Simulation summary

Ag1 Ba1 Na1 Se4 V1 (space group I-4) by r2SCAN+rVV10 -> formation energy from the elements -1.15 eV per atom